Simulation summary

1. orthorhombic ZrGeTe4 [Cmc2_1, no. 36]: revPBE (remark: it relaxed far from the starting structure) heat of formation -0.5 eV/atom